{"compound": "(111)-oriented Si slab terminated with one H per top atom and then given 7.8 Br-for-H substitutions per nm²", "system": "recoil ejection of Br from the surface, 4.803 eV primary knock-on atom Br in the topmost position, 1 Br–Si bond to the slab, directed along the normal toward vacuum, 1.15 nm² cell, 0 K, one simulation", "method": "r²SCAN molecular dynamics", "Br kinetic energy perpendicular to the surface at 16.26 fs [eV]": 3.89, "Br kinetic energy perpendicular to the surface at 35.26 fs [eV]": 2.67, "Br kinetic energy perpendicular to the surface at 54.24 fs [eV]": 1.79, "Br kinetic energy perpendicular to the surface at 82.06 fs [eV]": 1.04, "Br kinetic energy perpendicular to the surface at 117.83 fs [eV]": 0.71}
{"compound": "N on freestanding ML-WS₂", "system": "areal density of adsorbates: 0.72 nm⁻²", "method": "r²SCAN+rVV10", "remark": "at best metastable, as a reacted form is lower in r2SCAN+rVV10", "adsorbate net charge from Bader analysis [e]": -1.09, "adsorption-induced vacuum level shift [eV]": 0.00, "size of the Hirshfeld-partitioned spin moment on the adsorbed species [Bohr magnetons]": 0.51}
{"compound": "gas-phase reaction SiI4 + H2S → SiI3(SH) + HI", "method": "ωB97M-V//PBE0-D3(BJ)", "remark": "not checked against measurements; the barrier from the reactants' complex may be much higher", "one-step barrier height in enthalpy at 298 K with respect to the free reactants [kJ/mol]": 138.7, "one-step Gibbs activation energy at 298 K and 1 bar with respect to the free reactants [kJ/mol]": 179, "one-step Gibbs activation energy at 500 K and 1 bar with respect to the free reactants [kJ/mol]": 207, "one-step Gibbs activation energy at 700 K and 1 bar with respect to the free reactants [kJ/mol]": 234}
{"compound": "wurtzite-type Al₀.₆₇Sc₀.₃₃N(0001) capacitor with Ti-terminated TiC(111) electrodes at zero bias", "system": "single-domain film 8 cation planes thick, atomically sharp contacts, less abundant cation ordered in zigzag chains, rock-salt TiC strained to match the film, interface at the tail of the polarization vector", "method": "r²SCAN+rVV10", "remark": "not checked against measurements; the electrode is strained by up to 7.1%", "distance between the film's outermost cation plane and the first electrode plane [Å]": 2.54, "buckling of the first electrode layer [Å]": 0.05, "area-normalized Bader charge of the adjacent half-electrode [e/nm²]": 4.55, "⟨q_Bader⟩ of the film's outermost N atoms [e]": -2.13, "z(outermost N) − z(outermost cations) in the film (z pointing outward) [Å]": 0.58}
{"compound": "gaseous FeI2(CO)4", "system": "name: tetracarbonyldiiodoiron", "method": "ωB97M-V//ωB97X-D3(BJ)", "Fe(3d) character of the hole left by vertical ionisation [%]": 64, "I(5p) character of the hole left by vertical ionisation [%]": 34, "√⟨r²⟩ of the orbital emptied upon vertical ionization [Å]": 1.9}
{"compound": "gaseous Zr(OH)2", "method": "ωB97M-V//PBE0-D3(BJ)", "remark": "spin-contaminated; a ground state's spin is unsure", "singlet–triplet splitting, ET − ES [kJ/mol]": 5.2}
{"compound": "an isolated pair of neutral Ga and Ag atoms", "system": "lowest electronic state found, relative to the separate atoms", "method": "scalar-relativistic Hartree-Fock", "remark": "not checked against measurements", "interaction potential at an internuclear distance of 0.3 Å [eV]": 9076.6, "interaction potential at an internuclear distance of 0.35 Å [eV]": 6068.2, "interaction potential at an internuclear distance of 0.4 Å [eV]": 4235.4, "interaction potential at an internuclear distance of 0.45 Å [eV]": 3062.0, "interaction potential at an internuclear distance of 0.5 Å [eV]": 2184.1, "interaction potential at an internuclear distance of 0.6 Å [eV]": 1156.7}
{"compound": "reaction CH* → C* + H* on Al/Sc-terminated Al3Sc(111) precovered with 14.6 N per nm²", "system": "in-plane cell area 1.16 nm²", "method": "harmonic transition-state theory on r²SCAN+rVV10//rev-vdW-DF2", "remark": "the same calculation in rev-vdW-DF2 missed its lab check on clean surfaces' barriers; the surface itself rearranges; the layer rearranges into a higher form than its reference, and a lower one may exist; the layer rearranges into a lower form than its reference; the layer has a lower arrangement that the search missed; the barrier may be too high, as the path starts above the reactants' lowest state; counts from the reactant's rearranged layer; may include a further rebuilding of the surface", "log10 of the backward rate constant in site⁻¹ s⁻¹ at 300 °C and unit coverages": -12.0}
{"compound": "the gas-phase ion-pair formation e⁻ + Si(vinyl)Cl → SiCl⁺ + C2H3⁻ + e⁻", "method": "B2GP-PLYP-D3(BJ)//ωB97X-D3(BJ)", "remark": "not checked against measurements", "0 K thermochemical threshold energy [eV]": 10.26}
{"compound": "interstitial H in amorphous InGaZnO4", "system": "charge -1, as a hydroxyl whose O is bonded to Zn at 2.08 Å, In at 2.22 Å, Zn at 2.26 Å, with the next O 2.47 Å from H", "method": "DFT (r2SCAN)", "remark": "a learned potential made the glass; this method's wavenumbers just missed their lab check", "O-H stretching mode frequency (harmonic) [cm^-1]": 3696, "d_O-H [Å]": 0.969, "Bader charge on H [e]": 0.56}
{"compound": "native copper oxide modeled as Cu₂O(100) with 5.6 bridging OH nm⁻²", "system": "butylphosphonic acid adsorbed, A = 1.43 nm² per cell", "method": "transition-state theory on HSE06-D3(BJ)//r²SCAN+rVV10", "remark": "not checked against measurements", "Arrhenius activation energy for molecular desorption (250 °C) [eV]": 1.62, "lg(k_des/s⁻¹), molecular desorption, T = 150 °C": 1.4, "lg(k_des/s⁻¹), molecular desorption, T = 250 °C": 5.1, "lg(k_des/s⁻¹), molecular desorption, T = 350 °C": 7.6, "lg(k_des/s⁻¹), molecular desorption, T = 450 °C": 9.4}
{"compound": "an O vacancy with added 2 F near the interface of SiO2 on the polar faces of GaN", "system": "0.7 Å into the amorphous SiO2 from interface 1, the Ga face, (0001), of GaN against SiO2", "method": "DFT (r2SCAN)", "remark": "one site in one model; not checked against measurements", "binding energy (positive if bound) relative to 2 separate atoms of interstitial F 4.2 Å into the amorphous SiO2 (Fermi level at the VBM of GaN) [eV]": 4.24, "binding energy (positive if bound) relative to 2 separate atoms of interstitial F 4.2 Å into the amorphous SiO2 (Fermi level at mid-gap of GaN) [eV]": 5.27, "binding energy (positive if bound) relative to 2 separate atoms of interstitial F 4.2 Å into the amorphous SiO2 (Fermi level at the CBM of GaN) [eV]": 2.91}